Calculated properties

| Formula | Case | Theory | Remark | Result |
|---|---|---|---|---|
| hydroxylated monoclinic ZrO₂ (1̄11) surface with a bridging OH density of 4.5 nm⁻² | reaction [C2H3O2]* + HfCl4 → Cl* + [C2H3O2]HfCl3* at a full inhibitor layer of acetic acid (bound by AcOH + OH* → C2H3O2* + H2O; 4.5 per nm²), less one molecule per cell,, 1.33 nm² supercell, gas pressure 10 Pa | transition-state theory on rev-vdW-DF2//r2SCAN+rVV10 | not checked against measurements; a higher saddle may lie on the way; an unconfirmed saddle; in the adsorbed product the ligand only bridges to the surface; the product can fall back, so it assumes a further step that takes 1 s; with estimated vibrations | log10 of the net rate per site in s⁻¹, ignoring competing reactions (150 °C) 2.9; log10 of the net rate per site in s⁻¹, ignoring competing reactions (250 °C) 2.4; log10 of the net rate per site in s⁻¹, ignoring competing reactions (350 °C) 1.9 |
| clean TiN(100) surface | reaction Mo(CO)6 → Mo(CO)5* + CO* at a full inhibitor layer of thiophene (bound by thiophene → C4H3S* + ½ H2; 3.9 per nm²), less one molecule per cell,, 1.78 nm² supercell, gas pressure 10 Pa | transition-state theory on rev-vdW-DF2//r2SCAN+rVV10 | not checked against measurements; other bonds change too; the inhibitors move aside, over an unknown barrier; the product can fall back, so it assumes a further step that takes 1 s; with estimated vibrations | log10 of the net rate per site in s⁻¹, ignoring competing reactions (150 °C) -8.5; log10 of the net rate per site in s⁻¹, ignoring competing reactions (250 °C) -9.9; log10 of the net rate per site in s⁻¹, ignoring competing reactions (350 °C) -10.8 |
| bare ruthenium(0001) | reaction HfI4 → HfI3* + I* at a full inhibitor layer of 3-hexyne (bound by hexyne → C6H9* + ½ H2; 3.2 per nm²), less one molecule per cell,, 1.57 nm² supercell, gas pressure 10 Pa | transition-state theory on optB88-vdW//r2SCAN+rVV10 | not checked against measurements; from a constrained structure, not a true saddle; other bonds change too; the inhibitors move aside, over an unknown barrier; the rate leaves out the wait in a deeper state, so may be far too fast; the top may be a constrained point on the way into the layer; with estimated vibrations | log10 of the net rate per site in s⁻¹, ignoring competing reactions (150 °C) -0.1 |
| bare molybdenum(110) | reaction Ta(NtBu)(NMe2)3 → Ta(NtBu)(NMe2)2* + NMe2* (Ta(NtBu)(NMe2)3 = (tert-butylimido)tris(dimethylamido)tantalum) at a full inhibitor layer of aniline (bound by aniline → C6H6N* + ½ H2; 2.6 per nm²), 1.54 nm² supercell, gas pressure 10 Pa | transition-state theory on rev-vdW-DF2//r2SCAN+rVV10 | not checked against measurements; from a constrained structure, not a true saddle; the final products' energy is unknown; with estimated vibrations | log10 of the net rate per site in s⁻¹, ignoring competing reactions (150 °C) -40.2; log10 of the net rate per site in s⁻¹, ignoring competing reactions (250 °C) -33.7; log10 of the net rate per site in s⁻¹, ignoring competing reactions (350 °C) -29.3 |
| amorphous Si3N4 with 4.3 NH2 and 4.3 NH per nm², carrying the product of N-H* + Ru(dmpd)2 → N-Ru(dmpd)* + Hdmpd | reaction Ru(dmpd)* + H2 → RuH(dmpd)* + H* (with that H on an atom that held the fragment), 1.16 nm² supercell, gas pressure 10 Pa | transition-state theory on optB88-vdW//r2SCAN+rVV10 | not checked against measurements; its edge-sharing tetrahedra may be unusually reactive; one patch of a glass that a learned potential made; the precursor's own reaction is doubtful; the product can fall back, so it assumes a further step that takes 1 s; the slab has a lower form | log10 of the net rate per site in s⁻¹, ignoring competing reactions (150 °C) -10.2; log10 of the net rate per site in s⁻¹, ignoring competing reactions (250 °C) -10.3; log10 of the net rate per site in s⁻¹, ignoring competing reactions (350 °C) -10.4; log10 of the net rate per site in s⁻¹, ignoring competing reactions (450 °C) -10.5 |
| a-HfO₂ with an OH site density of 6.7 sites/nm² | reaction [C6H6N]* + ZrCl4 → Cl* + [C6H6N]ZrCl3 at a full inhibitor layer of aniline (bound by aniline + OH* → C6H6N* + H2O; 4.2 per nm²), 1.19 nm² supercell, gas pressure 10 Pa | transition-state theory on HSE06-D3(BJ)//r2SCAN+rVV10 | not checked against measurements; one patch of a glass that a learned potential made; with estimated vibrations | log10 of the net rate per site in s⁻¹, ignoring competing reactions (150 °C) -8.9; log10 of the net rate per site in s⁻¹, ignoring competing reactions (250 °C) -7.4; log10 of the net rate per site in s⁻¹, ignoring competing reactions (350 °C) -6.4 |
| bare copper(111) | reaction HfCl4 → HfCl3* + Cl* at a full inhibitor layer of thiophene (bound by thiophene → C4H3S* + ½ H2; 4.7 per nm²), 1.48 nm² supercell, gas pressure 10 Pa | transition-state theory on r2SCAN+rVV10 | not checked against measurements; the inhibitors move aside, over an unknown barrier; the product can fall back, so it assumes a further step that takes 1 s; with estimated vibrations | log10 of the net rate per site in s⁻¹, ignoring competing reactions (150 °C) -20.1; log10 of the net rate per site in s⁻¹, ignoring competing reactions (250 °C) -18.6; log10 of the net rate per site in s⁻¹, ignoring competing reactions (350 °C) -17.5 |
| a-Al₂O₃ with an OH site density of 7.2 sites/nm² | reaction O-H* + InCp → O-In* + CpH (InCp = (cyclopentadienyl)indium) at a full inhibitor layer of aniline (bound by aniline + OH* → C6H6N* + H2O; 4.5 per nm²), less one molecule per cell,, 1.11 nm² supercell, gas pressure 10 Pa | transition-state theory on r2SCAN+rVV10 | not checked against measurements; one patch of a glass that a learned potential made; the slab has a lower form; with estimated vibrations | log10 of the net rate per site in s⁻¹, ignoring competing reactions (150 °C) -6.0; log10 of the net rate per site in s⁻¹, ignoring competing reactions (250 °C) -4.9; log10 of the net rate per site in s⁻¹, ignoring competing reactions (350 °C) -4.0 |
| bare W(110) | reaction SiH2(NEt2)2 → SiH(NEt2)2* + H* (SiH2(NEt2)2 = bis(diethylamino)silane) at a full inhibitor layer of butanethiol (bound by BuSH → C4H9S* + ½ H2; 6.1 per nm²), 1.48 nm² cell, gas at 10 Pa | transition-state theory on rev-vdW-DF2//r2SCAN+rVV10 | not checked against measurements; from a constrained structure, not a true saddle; the final products' energy is unknown; the inhibitors move aside, over an unknown barrier; with estimated vibrations | log10 of the net rate per site in s⁻¹, ignoring competing reactions (150 °C) -106.3; log10 of the net rate per site in s⁻¹, ignoring competing reactions (250 °C) -86.6; log10 of the net rate per site in s⁻¹, ignoring competing reactions (350 °C) -73.3 |
| a-SiO₂ with an OH site density of 4.1 sites/nm² | reaction Mo(MeCp)(CO)2(NO) → Mo(MeCp)(CO)(NO)* + CO (Mo(MeCp)(CO)2(NO) = dicarbonyl(methylcyclopentadienyl)(nitrosyl)molybdenum) at a full inhibitor layer of (dimethylamino)trimethylsilane (bound by SiMe3(NMe2) + H* → SiC3H9* + C2H7N; 2.8 per nm²), 1.45 nm² supercell, gas pressure 10 Pa | transition-state theory on ωB97M-V//r2SCAN+rVV10 | not checked against measurements; one patch of a glass that a learned potential made; the slab has a lower form; with estimated vibrations | log10 of the net rate per site in s⁻¹, ignoring competing reactions (150 °C) -16.5; log10 of the net rate per site in s⁻¹, ignoring competing reactions (250 °C) -13.7; log10 of the net rate per site in s⁻¹, ignoring competing reactions (350 °C) -11.8 |
| amorphous WO₃ with 4.1 OH/nm² (model of the native oxide on W) | reaction O-[C6H11]* + MoCl5 → O-MoCl4* + [C6H11]Cl at a full inhibitor layer of 3-hexyne (bound by hexyne + H* → C6H11*; 2.7 per nm²), less one molecule per cell,, 1.46 nm² supercell, gas pressure 10 Pa | transition-state theory on optB88-vdW//r2SCAN+rVV10 | not checked against measurements; a higher saddle may lie on the way; from a constrained structure, not a true saddle; may be too low, as electrons probably enter the slab's coarsely sampled conduction band; one patch of a glass that a learned potential made; other bonds change too; with estimated vibrations | log10 of the net rate per site in s⁻¹, ignoring competing reactions (250 °C) -22.3; log10 of the net rate per site in s⁻¹, ignoring competing reactions (400 °C) -17.6; log10 of the net rate per site in s⁻¹, ignoring competing reactions (550 °C) -14.6 |
| Si(100)-(2×1):NH₂,H (one pair per dimer, NH₂ confined to one side of the dimer row) | reaction Ru(tmm)(CO)3 → Ru(tmm)(CO)2* + CO (Ru(tmm)(CO)3 = tricarbonyl(trimethylenemethane)ruthenium), 1.18 nm² supercell, gas pressure 10 Pa | transition-state theory on optB88-vdW//r2SCAN+rVV10 | r2SCAN+rVV10 missed its lab check on sticking probabilities | log10 of the net rate per site in s⁻¹, ignoring competing reactions (150 °C) -12.5; log10 of the net rate per site in s⁻¹, ignoring competing reactions (250 °C) -10.1; log10 of the net rate per site in s⁻¹, ignoring competing reactions (350 °C) -8.5; log10 of the net rate per site in s⁻¹, ignoring competing reactions (450 °C) -7.3 |
| hydroxylated (0001) face of hexagonal La₂O₃ at an areal OH density of 10.0 nm⁻² | reaction [C4H9S]* + Hf(NMe2)4 → NMe2* + [C4H9S]Hf(NMe2)3 (Hf(NMe2)4 = tetrakis(dimethylamido)hafnium) at a full inhibitor layer of butanethiol (bound by BuSH + OH* → C4H9S* + H2O; 5.8 per nm²), less one molecule per cell,, 1.20 nm² supercell, gas pressure 10 Pa | transition-state theory on ωB97M-V//r2SCAN+rVV10 | not checked against measurements; from a constrained structure, not a true saddle; other bonds change too; the final products' energy is unknown; the slab has a lower form; the surface has many forms, and lower ones may exist; with estimated vibrations | log10 of the net rate per site in s⁻¹, ignoring competing reactions (150 °C) -45.8; log10 of the net rate per site in s⁻¹, ignoring competing reactions (250 °C) -38.6; log10 of the net rate per site in s⁻¹, ignoring competing reactions (350 °C) -33.7 |
| bare Co(0001) | reaction Ru(tmm)(CO)3 → C7H5O3Ru* + H* (by C-H scission; Ru(tmm)(CO)3 = tricarbonyl(trimethylenemethane)ruthenium) at a full inhibitor layer of trimethoxy(propyl)silane (bound by Si(nPr)(OMe)3 → SiC6H15O3* + ½ H2; 1.4 per nm²), 1.47 nm² cell, gas at 10 Pa | transition-state theory on rev-vdW-DF2//r2SCAN+rVV10 | not checked against measurements; from a constrained structure, not a true saddle; the inhibitors move aside, over an unknown barrier; the rate leaves out the wait in a deeper state, so may be far too fast; the top may be a constrained point on the way into the layer; with estimated vibrations | log10 of the net rate per site in s⁻¹, ignoring competing reactions (150 °C) -3.4; log10 of the net rate per site in s⁻¹, ignoring competing reactions (250 °C) -2.9; log10 of the net rate per site in s⁻¹, ignoring competing reactions (350 °C) -2.5 |
| a-MoO₃ with 4.1 OH/nm² (Mo native oxide model) | reaction C6H6N* + H2 → aniline + H* at a full inhibitor layer of aniline (bound by aniline + OH* → C6H6N* + H2O; 2.7 per nm²), 1.46 nm² supercell, gas pressure 10 Pa | transition-state theory on rev-vdW-DF2//r2SCAN+rVV10 | r2SCAN+rVV10 missed its lab check on layers' densities and losses; a lower path may exist; a structure isn't fully relaxed; one patch of a glass that a learned potential made | log10 of the net rate per site in s⁻¹, ignoring competing reactions (150 °C) -19.1; log10 of the net rate per site in s⁻¹, ignoring competing reactions (250 °C) -14.9; log10 of the net rate per site in s⁻¹, ignoring competing reactions (350 °C) -12.1; log10 of the net rate per site in s⁻¹, ignoring competing reactions (450 °C) -10.1 |
| hydroxylated wurtzite ZnO(0001) (5.6 bridging OH/nm²) | reaction O-H* + Hf(NMe2)4 → O-Hf(NMe2)3* + HNMe2 (Hf(NMe2)4 = tetrakis(dimethylamido)hafnium) at a full inhibitor layer of (dimethylamino)trimethylsilane (bound by SiMe3(NMe2) + H* → SiC3H9* + C2H7N; 2.8 per nm²), less one molecule per cell,, 1.44 nm² supercell, gas pressure 10 Pa | transition-state theory on r2SCAN+rVV10 | not checked against measurements; other bonds change too; the polar slab has an unscreened field; with estimated vibrations | log10 of the net rate per site in s⁻¹, ignoring competing reactions (150 °C) 4.1; log10 of the net rate per site in s⁻¹, ignoring competing reactions (250 °C) 4.0; log10 of the net rate per site in s⁻¹, ignoring competing reactions (350 °C) 2.7 |